Simulation summary

crystal  space group  system  theory  remark  result
AlSb  F-43m  knocked-on antimony atom, primary knock-on atom with 4 bonds to Al, directed along [0.32 -0.48 1], 26° from head-on with a bonded neighbor, aimed 1.2 Å wide of the Al atom 2.4 Å ahead, 144-atom system at 0 K  r2SCAN molecular dynamics  not checked against measurements  total formation energy of the relaxed defects left by a recoil of 14.3 eV 4.64 eV
HfO2  -  recoiling O atom, monoclinic baddeleyite structure, axes a < b < c, β = 99°, bonded to 3 Hf, 192-atom cell at 0 K, kicked about 3° off [001], 69° from pointing at a bonded neighbour, on a line that passes 1.0 Å from the O atom 2.6 Å ahead, one trajectory after a recoil of 24.8 eV  HSE06 on r2SCAN geometries  not checked against measurements  excess energy of the relaxed damaged cell over the undamaged cell 5.25 eV
WSe2  -  knocked-on selenium atom, 2H polytype, 3 W bonds, 150-atom cell, 0 K, lattice relaxed with r2SCAN+rVV10, recoil direction [0.8 -1 0.2 -0.14], 60° from a bond, straight path passing 1.5 Å from the Se atom 3.0 Å ahead, single trajectory, initial kinetic energy 15.7 eV  RPBE on r2SCAN geometries  not checked against measurements  excess energy of the relaxed damaged cell over the undamaged cell 6.58 eV
AlAs  F-43m  knocked-on aluminum atom, 144-atom simulation box at 0 K, one trajectory at recoil energy 11.9 eV, 4 bonded As neighbours, knock-on direction tilted approx. 3° from [110] and 38° from the direction towards one of them, Al atom 4.0 Å forward along the recoil axis and 0.2 Å off it  HSE06 on r2SCAN geometries  not checked against measurements  excess energy of the relaxed damaged cell over the undamaged cell 5.48 eV
BN  F-43m  recoiling B atom, bonded to 4 N, 184-atom cell at 0 K, kicked about 3° off [100], 53° from pointing at a bonded neighbour, on a line that passes 0.2 Å from the B atom 3.6 Å ahead, one trajectory after a recoil of 35.7 eV  PBEsol on r2SCAN geometries  not checked against measurements  excess energy of the relaxed damaged cell over the undamaged cell 15.42 eV
InGaAs2  -  knocked-on gallium atom, CuAu-ordered ZB, knock-on atom with 4 As neighbours, 144-atom box at 0 K, recoil direction [0.32 -1 -0.62], 23° off the nearest bond, undeflected path passing 1.0 Å from the As atom 2.3 Å ahead, single 24.8 eV recoil run  RPBE on r2SCAN geometries  not checked against measurements  excess energy of the relaxed damaged cell over the undamaged cell 5.01 eV
InGaZnO4  -  knocked-on oxygen atom, layered, Ga/Zn-ordered, axes b < a < c, PKA bonded to 1 Ga and 3 In, 182-atom supercell, 0 K, recoil ~3° off [100], 62° from the closest bond direction, impact parameter 0.9 Å to the In atom 3.9 Å ahead, single trajectory, recoil energy 14.3 eV  HSE06 on r2SCAN geometries  not checked against measurements; may depend on the k-points and the cell's size  excess energy of the relaxed damaged cell over the undamaged cell 6.46 eV
WS2  -  knocked-on sulfur atom, 2H polytype, 3 W bonds, 150-atom cell, 0 K, lattice relaxed with r2SCAN+rVV10, recoil direction [-1 0.24 0.76 0.03], 38° from a bond, straight path passing 0.9 Å from the S atom 3.0 Å ahead, single trajectory, initial kinetic energy 20.6 eV  RPBE on r2SCAN geometries  not checked against measurements  excess energy of the relaxed damaged cell over the undamaged cell 6.88 eV
Al2O3  -  recoiling Al atom, corundum structure, bonded to 6 O, 190-atom cell at 0 K, kicked about 3° off [000-1], 61° from pointing at a bonded neighbour, on a line that passes 0.2 Å from the Al atom 3.8 Å ahead  r2SCAN molecular dynamics  not checked against measurements  total formation energy of the relaxed defects left by a recoil of 15.7 eV 2.31 eV; total formation energy of the relaxed defects left by a recoil of 17.2 eV 2.31 eV; total formation energy of the relaxed defects left by a recoil of 20.6 eV 2.31 eV; total formation energy of the relaxed defects left by a recoil of 24.8 eV 2.31 eV; total formation energy of the relaxed defects left by a recoil of 56.3 eV 2.31 eV; total formation energy of the relaxed defects left by a recoil of 61.6 eV 7.57 eV
GaP  F-43m  recoiling Ga atom, bonded to 4 P, 144-atom cell at 0 K, kicked along [1 1 0.17], 28° from pointing at a bonded neighbour, on a line that passes 0.5 Å from the Ga atom 3.8 Å ahead, one trajectory after a recoil of 35.7 eV  RPBE on r2SCAN geometries  not checked against measurements; the atoms were still rearranging at a trajectory's end  excess energy of the relaxed damaged cell over the undamaged cell 7.11 eV
Si2N2O  -  recoiling N atom, sinoite structure, axes c < b < a, bonded to 3 Si, 200-atom cell at 0 K, kicked about 3° off [-100], 76° from pointing at a bonded neighbour, on a line that passes 0.2 Å from the N atom 3.9 Å ahead, one trajectory after a recoil of 18.8 eV  RPBE on r2SCAN geometries  not checked against measurements  excess energy of the relaxed damaged cell over the undamaged cell 7.49 eV
MoS2  -  recoiling Mo atom, 2H polytype, bonded to 6 S, 150-atom cell at 0 K, at r2SCAN+rVV10's lattice, kicked along [-1 0.52 0.48 0.11], 36° from pointing at a bonded neighbour, on a line that passes 0.9 Å from the Mo atom 3.0 Å ahead, one trajectory after a recoil of 32.6 eV  r2SCAN  not checked against measurements; run without spin, though a magnetic state lies lower  excess energy of the relaxed damaged cell over the undamaged cell 8.67 eV
AlN  P63mc  knocked-on aluminum atom, wurtzite lattice, 4 N nearest neighbours, simulation cell of 192 atoms at 0 K, initial velocity at roughly 3° to [000-1] and 69° to the direction towards a bonded neighbour, along a line passing 0.2 Å from the N atom 3.1 Å in front, a single 106 eV recoil event  PBEsol on r2SCAN geometries  not checked against measurements  excess energy of the relaxed damaged cell over the undamaged cell 11.40 eV